Computed values

amorphous Ga₂O₃, O atom (bonded to 3 Ga; 3.00 Å from the defect) at interstitial H (charge +1; as a hydroxyl; nearest metals Ga at 2.3 Å, Ga at 2.4 Å, Ga at 2.4 Å, Ga at 2.8 Å and Ga at 3.0 Å) by HSE06 on r²SCAN geometries (remark: such values missed their lab check; a learned potential made the glass) => C_Q (e²qQ/h) of ¹⁷O 5.53 MHz
amorphous Ga-Zn oxide (Ga:Zn = 5:1), O atom (bonded to 2 Ga and 1 Zn; 3.76 Å from the defect) at an O vacancy (charge +2; the missing O was bonded to 2 Ga and 2 Zn; nearest metals Ga at 2.2 Å, Ga at 2.4 Å, Zn at 2.5 Å, Zn at 2.7 Å and Ga at 3.0 Å) by r2SCAN (remark: such values missed their lab check; a learned potential made the glass; includes a lasting rearrangement of the glass) => C_Q (e²qQ/h) of ¹⁷O 5.34 MHz, EFG asymmetry parameter η 0.27
a-InGaZnO₄ at a low density of 5.53 g/cm³, O atom (bonded to 2 In and 2 Zn; 2.67 Å from the defect) at an O vacancy holding two H (charge +2; as one H on metal and a hydroxyl; the missing O was bonded to 2 In, 1 Ga and 1 Zn; nearest metals Ga at 1.7 Å, Zn at 2.0 Å, In at 2.6 Å, In at 2.9 Å and Ga at 3.1 Å) by LAK on r²SCAN geometries (remark: such values missed their lab check; a learned potential made the glass) => C_Q (e²qQ/h) of ¹⁷O -1.66 MHz
amorphous In₂O₃, O atom (bonded to 5 In; to 4 In without the defect; 2.38 Å from the defect) at interstitial H (charge -1; as H on metal; nearest metals In at 1.8 Å, In at 2.0 Å, In at 2.2 Å, In at 3.0 Å and In at 3.4 Å) by LAK on r²SCAN geometries (remark: such values missed their lab check; a learned potential made the glass; usually not the lowest form at this charge; includes a lasting rearrangement of the glass) => C_Q (e²qQ/h) of ¹⁷O -2.12 MHz
amorphous phase of In-Ga-Zn-O with 1:3:6 cation stoichiometry, O atom (bonded to 3 Zn; 2.72 Å from the defect) at an O vacancy (charge +2; the missing O was bonded to 1 In, 1 Ga and 1 Zn; nearest metals Ga at 2.3 Å, Zn at 2.4 Å, In at 2.5 Å, Ga at 2.7 Å and Zn at 3.2 Å) by LAK on r²SCAN geometries (remark: such values missed their lab check; a learned potential made the glass) => C_Q (e²qQ/h) of ¹⁷O 4.25 MHz
amorphous In-Ga-Zn oxide (In:Ga:Zn = 3:1:1), O atom (bonded to 3 In; 3.30 Å from the defect) at interstitial H (charge -1; as a hydroxyl; nearest metals In at 2.7 Å, In at 2.8 Å, In at 2.9 Å, Ga at 2.9 Å and Zn at 3.1 Å) by HSE06 on r²SCAN geometries (remark: such values missed their lab check; a learned potential made the glass; it may ionize in a larger cell; metals trap two of the electrons, and in HSE06 such forms are almost never as stable as charge +1; includes a lasting rearrangement of the glass) => C_Q (e²qQ/h) of ¹⁷O 2.25 MHz
amorphous phase of In-Ga-Zn-O with 4:2:3 cation stoichiometry, O atom (bonded to 3 In at 2.04 to 2.13 Å), defect-free quenched configuration #5 by r²SCAN with semicore states (remark: such values missed their lab check; a learned potential made the glass) => C_Q (e²qQ/h) of ¹⁷O 5.20 MHz
amorphous phase of In-Ga-Zn-O with 5:1:3 cation stoichiometry, O atom (bonded to 3 In and 1 Zn at 1.96 to 2.41 Å), defect-free quenched configuration #4 by LAK on r²SCAN geometries (remark: such values missed their lab check; a learned potential made the glass) => C_Q (e²qQ/h) of ¹⁷O 2.82 MHz